First-principles data

Calculations on Li2CdSiS2Se2 (Pm) with MS2 (remark: doubtful: it includes the strain energy of another functional's geometry) yield a formation energy of -0.95 eV/atom.
Calculations on Zn5NiSe8 (F-43m) with r²SCAN yield a formation energy of -0.34 eV/atom.
With PBEsol, we obtain for the palladium manganese antimonide Pd$_5$Mn$_2$Sb (I4/mmm) (remark: not the ground state) a formation energy of -0.26 eV/atom.
Calculations on the ruthenium gallium germanide Ru$_3$GaGe$_2$ (P6/mmm) with MACE-MPA-0 (machine-learned potential) yield a formation energy of -0.07 eV/atom.
With r²SCAN, we obtain for the nickel iridium silicide Ni$_3$Ir$_2$Si$_5$ (C2/m) a formation energy of -0.32 eV/atom.
Calculations on BaCu$_2$Ga$_5$ intermetallic (Immm) with r²SCAN yield a formation energy of -0.30 eV/atom.
Calculations on Hf$_4$Sb$_2$AsP (P$\bar{3}$m1) with OFR2 yield a formation energy of -0.97 eV/atom.
Calculations on CuIn$_2$AsSe$_2$ (I$\bar{4}$m2) with r²SCAN-L yield a formation energy of -0.45 eV/atom.
Calculations on Mg$_2$Sn$_2$S$_3$Se (R$\bar{3}$m) with PET-OMat-S (machine-learned potential) yield a formation energy of -0.86 eV/atom.
Calculations on ScGa2BN4 (R3m) with PET-MAD-S 1.6 (machine-learned potential) yield a formation energy of -0.76 eV/atom.
Calculations on ZrTaNbMoS$_8$ (Cm) with PET-MAD-S 1.6 (machine-learned potential) (remark: doubtful: it includes the strain energy of another functional's geometry) yield a formation energy of -1.24 eV/atom.
With PBEsol+D3(BJ), we obtain for the magnesium cadmium tin oxide MgCdSn$_4$O$_6$ (Pm) (remark: doubtful: it includes the strain energy of another functional's geometry) a formation energy of -1.40 eV/atom.
With PET-OMat-S (machine-learned potential), we obtain for Cr3NbV2N6 (P3m1) a formation energy of -0.71 eV/atom.
With PBEsol, we obtain for GaIn4AsSb4 (R3m) a formation energy of -0.06 eV/atom.
Calculations on calcium-ferrite-type CaGa2O4 (Pnma) with PBEsol yield a formation energy of -2.33 eV/atom.
With rev-vdW-DF2, we obtain for BiSb$_5$Se$_6$Te$_3$ (P3m1) a formation energy of -0.21 eV/atom.
With PET-OMat-S (machine-learned potential), we obtain for Fe$_{12}$Co$_3$Ni intermetallic (Pm$\bar{3}$m) a formation energy of -0.02 eV/atom.
Calculations on BeMgGe2As4 (I-42m) with r²SCAN yield a formation energy of -0.26 eV/atom.
With SevenNet-l3i5 (machine-learned potential), we obtain for the barium lanthanum titanium carbide BaLaTi$_2$C$_5$ (P4/mmm) a formation energy of 0.47 eV/atom.
Calculations on the sodium vanadium nitride NaVN$_2$ (Fd$\bar{3}$m) with PET-MAD-S 1.6 (machine-learned potential) yield a formation energy of -0.69 eV/atom.
Calculations on the yttrium germanide YGe$_2$ (Cmcm) with BEEF-vdW yield a formation energy of -0.60 eV/atom.
Calculations on the bismuth rhodium fluoride BiRhF$_6$ (R$\bar{3}$) with HSE06 yield a formation energy of -2.14 eV/atom.
With r²SCAN, we obtain for La2AgHg (Fm-3m) a formation energy of -0.42 eV/atom.
With LDA, we obtain for SrPt$_4$Sn intermetallic (F$\bar{4}$3m) (remark: doubtful: it includes the strain energy of another functional's geometry) a formation energy of -0.56 eV/atom.